Calculated properties

According to DFT (r2SCAN), O interstitial at the (111) intrinsic stacking fault in rhodium metal (Fm-3m) has a net atomic charge of O from Bader analysis, lowest-energy site in the fault of -0.87 e, a nearest-neighbor distance of O at the most stable fault site of 1.916 Å, a Bader charge of O far from the fault of -0.87 e, a d_NN(O) far from the fault of 1.911 Å and a relaxation volume at a bulk-like site far from the fault plane of 11.9 Å3.